First-principles data

InGaZnO4 (amorphous, quench rate = 270 K/ps), Ga atom (bonded to 4 O; 3.80 Å from the defect) at an O vacancy (charge 0; the missing O was bonded to 2 In, 1 Ga and 1 Zn; nearest metals Ga at 1.6 Å, In at 1.9 Å, Zn at 2.0 Å, In at 2.3 Å and In at 3.6 Å)
functional: HSE06 on r2SCAN geometries
remark: such values missed their lab check; a learned potential made the glass
nuclear quadrupole coupling constant C_Q of ⁷¹Ga: 12.8 MHz

periclase (MgO), C_O, charge +3, spin 1/2, about Cs symmetry, nucleus: Mg with 6 O at 1.99 to 2.15 Å and 1 C at 2.40 Å, 2.4 Å from the atom with the most spin
functional: HSE06
remark: this charge is never the stable one; the isotropic part lacks core polarization
²⁵Mg A-tensor eigenvalue closest to zero: -0.89 MHz
²⁵Mg A-tensor eigenvalue ranked second by absolute value: -0.89 MHz
²⁵Mg HFC principal component A_ii (largest in magnitude): -1.61 MHz

β-Si3N4(0001) with surface densities of 6.0 NH2/nm² and 6.0 NH/nm², etch step (*N)2(*NH)SiF + HF(g) → (*N)(*NH)SiF2 + *NH (HF breaking the Si-N back bond (to *N), with a neighbouring group of the surface as the proton's relay), 1.50 nm² cell
functional: transition-state theory on HSE06-D3(BJ)//r2SCAN+rVV10
remark: r2SCAN+rVV10 missed its lab check on barriers
log10(rate/s⁻¹) per free site, from the gas at 1 Torr and 250 °C: -12.9
log10(rate/s⁻¹) per free site, from the gas at 1 Torr and 600 °C: -6.8
log10 k (k in s⁻¹) at 25 °C, starting from the adsorbed state: -26.1
log10 k (k in s⁻¹) at 250 °C, starting from the adsorbed state: -9.5
log10 k (k in s⁻¹) at 600 °C, starting from the adsorbed state: -0.7

α-Al2O3 [R-3c], C_Al-O_i, charge +2, spin 1/2, about C1 symmetry, nucleus: Al with 6 O at 1.85 to 1.99 Å, 1.86 Å from the atom with the most spin
functional: r2SCAN on HSE06 geometries
²⁷Al C_Q: 2.84 MHz
atomic spin population (Voronoi partitioning): -0.004 electrons

amorphous In-Ga-Zn oxide (In:Ga:Zn = 3:1:2), O atom (bonded to 2 In and 1 Zn; 2.48 Å from the defect) at interstitial H (charge -1; as a hydroxyl; nearest metals Ga at 2.4 Å, In at 2.6 Å, Zn at 2.7 Å, In at 2.7 Å and In at 2.9 Å)
functional: HSE06 on r2SCAN geometries
remark: such values missed their lab check; a learned potential made the glass; metals trap two of the electrons, and in HSE06 such forms are almost never as stable as charge +1; includes a lasting rearrangement of the glass
¹⁷O quadrupole coupling constant (C_Q): 5.70 MHz

gas-phase dissociation Mn(MeCp)(CO)3⁺ → Mn(MeCp)(CO)2⁺ + CO
functional: ωB97M-V//ωB97X-D3(BJ)
remark: not checked against measurements; far from the other functionals; the double hybrid and the other functionals disagree
D(0 K): 1.03 eV

amorphous indium gallium zinc oxide with an atomic ratio of In:Ga:Zn = 5:1:6, O atom (of a hydroxyl; neighbours Zn at 1.94 Å (which has 4 O), Zn at 2.22 Å (5 O), In at 2.26 Å (6 O); H at 0.991 Å; 0.99 Å from the defect) at interstitial H (charge +1; as a hydroxyl; nearest metals Zn at 2.2 Å, Zn at 2.3 Å, Zn at 2.4 Å, In at 2.8 Å and In at 2.9 Å)
functional: LAK with a full core hole on r2SCAN geometries
remark: such values missed their lab check; a learned potential made the glass
O K-edge absorption onset shift relative to the same atom without the defect: 1.90 eV
O K-edge XANES centroid shift (same atom, with defect minus without): 0.82 eV

the gas-phase ion-pair formation e⁻ + TeMeBr → TeMe⁺ + Br⁻ + e⁻
functional: PBE0-D3(BJ)//ωB97X-D3(BJ)
remark: not checked against measurements
0 K thermochemical threshold energy: 7.27 eV

atomic O adsorbed on Rh(111) precovered with 1.3 acac per nm², 1.57 nm² cell, acac: acetylacetonate
functional: rev-vdW-DF2
remark: this method missed its lab check on clean surfaces
E_f (vs. H2O(g), H2(g)): 0.21 eV

methyl-terminated OSG (SiCOH) with Me/Si = 1.0 (Si22C22O33H66 cell), one CH4 molecule, at one cell's lowest site, centred 2.48 Å from the nearest atom of the undisturbed glass, closest contact H to H 2.23 Å, at rest
functional: r2SCAN+rVV10
remark: the glass is a bond-switching model
7th highest guest harmonic frequency in the frozen-host approximation: 1330 cm^-1
8th highest guest harmonic frequency in the frozen-host approximation: 1310 cm^-1
9th highest guest harmonic frequency in the frozen-host approximation: 1310 cm^-1
10th highest guest harmonic frequency in the frozen-host approximation: 290 cm^-1
11th highest guest harmonic frequency in the frozen-host approximation: 210 cm^-1
12th highest guest harmonic frequency in the frozen-host approximation: 140 cm^-1

the gas-phase reaction NH2Br → NH2 + Br
functional: r2SCAN-D4//PBE0-D3(BJ)
remark: not checked against measurements
DH_298 (bond dissociation enthalpy): 203.3 kJ/mol

amorphous In-Ga-O with In:Ga = 3:1, O atom (of a hydroxyl; neighbours In at 2.14 Å (which has 6 O), In at 2.25 Å (6 O), In at 2.27 Å (6 O); H at 0.995 Å; 0.99 Å from the defect) at an O vacancy holding two H (charge +2; as one H on metal and a hydroxyl; the missing O was bonded to 1 In and 2 Ga; nearest metals In at 1.8 Å, Ga at 1.8 Å, Ga at 2.7 Å, Ga at 2.9 Å and Ga at 3.5 Å)
functional: HSE06 ΔSCF on r2SCAN geometries
remark: a learned potential made the glass; without the cell's charged background, about 0.2 eV higher per unit of positive charge
core-electron binding energy shift ΔCEBE of O 1s from the O mean in the defect-free film: 1.35 eV

Si-terminated ZrSi2(021) slab with Pt substituted at one Si site 5.3 Å below the surface, axes c < a < b
functional: BEEF-vdW on rescaled rev-vdW-DF2 geometries
remark: the same calculation in rev-vdW-DF2 missed its lab check on pure metals
substitution energy of Pt for Si relative to bulk Pt and bulk Si: -0.06 eV

SiC [P6_3mc], 4H polytype, in hydrostatic tension
functional: RPBE
stress under hydrostatic tension at 12% mean linear strain: 34.4 GPa
stress under hydrostatic tension at 14% mean linear strain: 35.2 GPa
stress under hydrostatic tension at 16% mean linear strain: 35.3 GPa
stress under hydrostatic tension at 18% mean linear strain: 34.9 GPa

AlF3 adsorbate on Ru(0001)
functional: rev-vdW-DF2
remark: this method missed its lab check on binding energies
harmonic Gibbs free energy of adsorption at 10 Pa and 200 °C: -0.32 eV
harmonic Gibbs free energy of adsorption at 10 Pa and 300 °C: -0.07 eV
harmonic Gibbs free energy of adsorption at 10 Pa and 400 °C: 0.17 eV

(-111)-oriented monoclinic HfO2 after surface hydroxylation (2.3 × 10¹⁴ terminal and 2.3 × 10¹⁴ bridging OH groups/cm²), O atom (bonded to H and C, and to Hf of the surface; donating an H bond to O) of intact adsorbed CF3COOH, coverage 0.76 per nm²
functional: r2SCAN ΔSCF on r2SCAN+rVV10 geometries
remark: not checked against measurements; at best metastable, as a reacted form is lower; a bond of the surface opens
O 1s core-level shift (CLS) from the O with H and C as bonded neighbors in an isolated CF3COOH molecule: -3.73 eV
initial-state part of the O 1s shift (relative to O bonded to H and C in gaseous CF3COOH): -1.56 eV
final-state (screening) part of the O 1s shift (relative to O bonded to H and C in gaseous CF3COOH): -2.17 eV

amorphous indium gallium zinc oxide with an atomic ratio of In:Ga:Zn = 2:2:1, defect-free, quenched sample 2
functional: r2SCAN ΔSCF
remark: such values missed their lab check; a learned potential made the glass
change in the mean O 1s − In 3d binding energy difference relative to crystalline In2O3: 0.11 eV
change in the average O 1s − Ga 2p binding energy difference relative to crystalline β-Ga2O3: -0.29 eV
change in the mean O 1s − Zn 2p binding energy difference relative to crystalline ZnO: -0.22 eV

V + Hg system (two neutral atoms in free space), lowest electronic state found, classical scattering by the repulsive part of the potential, Hg striking V at rest, by laboratory energy
functional: scalar-relativistic r2SCAN
remark: not checked against measurements
nuclear stopping power per unit atomic number density at 494 eV: 736 eV Å²
nuclear stopping power per unit atomic number density at 1481 eV: 1370 eV Å²
nuclear stopping power per unit atomic number density at 4938 eV: 2550 eV Å²
nuclear stopping power per unit atomic number density at 14813 eV: 4140 eV Å²

Sc5Rh2In4 [Pbam], r2SCAN structure, axes c < a < b
functional: r2SCAN+SOC
areal ballistic conductance for transport normal to the (111) plane: 0.407 ×10¹⁵ S/m²

fragmentation of gaseous CrOF⁺ to CrF⁺ and a neutral O atom
functional: ωB97M-V//ωB97X-D3(BJ)
remark: not checked against measurements; unsure, as CCSD(T) disagrees
D(0 K): 3.43 eV

CO⁺ + RuH(CO) + 2e⁻ fragmentation channel of gas-phase RuH(CO)2 under electron impact
functional: ωB97M-V//ωB97X-D3(BJ)
remark: not checked against measurements
0 K thermochemical threshold energy: 15.75 eV

the gas-phase dissociation IrO2(OH)2 → IrO(OH)2 + O
functional: ωB97M-V//ωB97X-D3(BJ)
remark: not checked against measurements
bond dissociation energy D_0: 2.94 eV

bare α-MoO3(010), etch step ClF3(g) → ClF2 (on 1 O) + F (on 1 Mo) (ClF3 breaking its Cl-F bond), 1.29 nm² cell
functional: r2SCAN+rVV10
remark: not checked against measurements; the slab may be too thin
intrinsic activation energy (relative to the adsorbed reactant): 0.52 eV
saddle-point energy relative to the separated reactants: 0.12 eV
E_a,rev: 0.09 eV
overall activation energy, taken as the largest climb from any state to a later one: 0.52 eV

Cl-for-Co substitution at the B20 CoSi(001)//O-terminated α-quartz SiO2(0001) coincidence interface, substituting for Co 0.2 Å from the interface plane, towards the SiO2, one solute atom per 1.54 nm², matched at 8:7 surface cells, rotated by 0°, SiO2 strained by 2.9% and 1.8%
functional: r2SCAN
remark: not checked against measurements; an idealized interface, with no sites tried inside the SiO2; the partner has distorted; the host has moments that may be an artifact; the interface was relaxed in a higher electronic state; the solute relaxes over 1 Å off that site
E_seg vs. substitutional solute in bulk CoSi (E_seg < 0: segregation favored): -6.86 eV